Within r2SCAN+rVV10 with HSE06 band edges, Nb(110)/BeAl₂O₄(101) is found to have an electron barrier height of 4.03 eV. Within r2SCAN+rVV10, Nb(110) [Im3̄m] covered by MgAl₂O₄(110) [Fd3̄m] (remark: an idealized interface; this method failed its lab check) is found to have an inverse interfacial capacitance density including ionic relaxation of -2.6 m²/F and a relaxed-ion EOT penalty of -0.9 Å. CaSi in contact with AlN(0001) was studied in r2SCAN with HSE06 band edges (remark: this method failed its lab check), where its electron barrier height equals 1.22 eV and its hole barrier height equals 4.39 eV. the MnCl₂ homobilayer was studied in r2SCAN+rVV10 (remark: this method failed a lab check: normal stiffness), where its interlayer normal stiffness equals 44.2 GPa/nm. RuSb in contact with SiGe(110) was studied in r2SCAN with HSE06 band edges (remark: this method failed its lab check), where its electron barrier height equals 0.61 eV and its hole barrier height equals 0.42 eV. Within r2SCAN+rVV10, WS₂(0001) [P6₃/mmc] covered by CuAu₃(111) [Pm3̄m] is found to have a shortest film–substrate distance of 2.85 Å and an interfacial dipole shift of 0.66 eV. P-4m2 InGaSb2(001) [zincblende (100)] on I-42d ZnSnSb2(100), fit 3 was studied in r2SCAN+rVV10 with dielectric-dependent hybrid r2SCAN band edges (remark: not checked against measurements), where its Ev(InGaSb₂) - Ev(ZnSnSb₂) equals 0.00 eV and its Ec(InGaSb₂) - Ec(ZnSnSb₂) equals -0.27 eV. HfRu in contact with AlGaN₂(0001) was studied in r2SCAN meta-GGA, where its areal energy density of the interface equals 1.63 J m⁻². ScIr in contact with SiGe(110) was studied in r2SCAN meta-GGA, where its areal energy density of the interface equals 0.51 J m⁻². Within r2SCAN+rVV10 with HSE06 band edges, Gd₃NbO₇(010) [Cmcm] covered by Pd(100) [Fm3̄m] (remark: this method failed a lab check: a barrier's change between two metals on one substrate; 4f levels left out) is found to have an electron barrier height of 2.23 eV and a hole barrier height of 2.03 eV. Within r2SCAN+rVV10, Fd-3m Si(111) on Fd-3m Ge(111) is found to have a shortest film–substrate distance of 2.40 Å. P63/mmc Zr(10-10) on Pnma YCrO3(110) was studied in r2SCAN+rVV10, where its shortest film–substrate distance equals 2.08 Å and its interfacial dipole shift equals 0.31 eV. Within r2SCAN+rVV10 with HSE06 band edges, Cu(001) on PbF2(111) (fluorite structure) is found to have an electron barrier height of 2.12 eV. LuN(100) [Fm3̄m] covered by Ag(100) [Fm3̄m] was studied in r2SCAN+rVV10 (remark: this method failed a lab check: work of separation), where its work of interfacial separation equals 1.22 J m⁻². Within r2SCAN+rVV10, ScSb(100) [Fm3̄m] covered by PdHg(101) [P4/mmm] is found to have a work of interfacial separation of 1.52 J m⁻², a shortest film–substrate distance of 2.77 Å and a work function difference (PdHg minus ScSb) of 0.47 eV. AlGaAs₂(112) [P4̄m2] [zincblende (110)] covered by TiW(110) [Fd3̄m] [bcc (110)] was studied in r2SCAN+rVV10, where its shortest film–substrate distance equals 2.51 Å and its interfacial dipole shift equals 0.12 eV.